Calculated properties

Task: estimate the harmonic transition-state theory on rev-vdW-DF2 result for the reaction HCOOH* → CHOH* + O* on Mo(110) precovered with 2.9 (CH3)3CN per nm² (1.75 nm² cell) (remark: this method missed its lab check on clean surfaces' barriers).
Answer: log10 k_fwd (s⁻¹) at 200 °C 9.4, log10 k_fwd (s⁻¹) at 300 °C 10.1, log10 k_fwd (s⁻¹) at 400 °C 10.5 and log10 of the reverse rate coefficient in s⁻¹ per surface site at 300 °C, for unit coverages of the reacting species -3.5

Q: What does LDA give for Sr- and W-codoped o-Hf0.5Zr0.5O2 (Pca2₁), Sr at 3.12% and W at 3.12% of the cation sublattice (zero stress, single Hf15Zr15SrWO64 SQS, homogeneous polarization switching via Pbcm, O ions crossing the cation planes) (remark: the same calculation in r2SCAN+rVV10 missed its lab check; real films switch at far lower fields)?
A: The ideal coercive field from the steepest point of the switching energy profile, forward is 16.7 MV/cm and the intrinsic switching field from the maximum slope of the energy path, backward is 18.6 MV/cm.

Q: What does optB88-vdW on rev-vdW-DF2 geometries give for an ordered monolayer of the carboxylic acid C5H10O2 (R-COOH → RCOO* + H*, R = butyl, H* on a surface anion) on unfunctionalized RuO2(110) (coverage 5.1 molecules nm⁻², 2 per surface cell) (remark: not checked against measurements; r2SCAN+rVV10's magnetism here may be an artefact; noisy by about 0.05 eV)?
A: The work function of the bare surface is 5.75 eV.

Task: estimate the HSE result for C on Hf's site near the interface of monoclinic HfO2(001) on amorphous SiO2 (site bonded to 7 O atoms, 0.4 Å on the monoclinic HfO2 side of interface 2) (remark: one site in one model; its depth differs with its charge).
Answer: total spin moment in charge state -2 0.00 μB, shortest interatomic distance from the C atom to a bonded neighbour, O, charge state -2 1.260 Å and IAO atomic charge of C for the defect in charge state -2 0.27 e